First-principles data

## WO3 (space group P21/c), interstitial B
DD-RSH-CAM results
remark: a lower state may be missing; a further charge may be stable; this method missed its lab check
most positive stable charge: 3 e
minimum stable charge state: 0.00 e

## diamond cubic Si (space group Fd-3m), Ge on Si's site next to a vacancy of Si, charge 0, atom: Si with 4 Si at 2.36 to 3.02 Å, 2.1 Å from the defect
PBEsol ΔSCF on r2SCAN geometries results
remark: such values missed their lab check; the ground state's spin is unsure; one k-point can split like atoms by about 0.3 eV; the frozen core may make Si's shifts 10 to 20% too large; less sure, as charge may have moved towards the hole
EB(Si 2p) − EB(Si 2p, perfect crystal): 0.08 eV

## TiSi2 (space group Fddd), randomly placed Si atoms on Ti sites, 2.9 per 100 lattice sites, or 9% of the Ti sites, atoms at rest, averaged over directions
r2SCAN + Kubo-Greenwood on PBEsol geometries results
remark: not checked against measurements
residual (zero-temperature) resistivity: 55.2 μΩ-cm
specific residual resistivity of the defects ρ0/c: 19 μΩ cm per % of sites

## Br2(ads) on clean Ir(111), coverage 0.98 per nm², reacted: split into 2 × Br (on Ir), 1 Br-Br bond opened
vdW-DF2 results
remark: the same calculation in r2SCAN+rVV10 missed its lab check
reactive chemisorption energy, gas-phase reference (negative = exothermic): -2.67 eV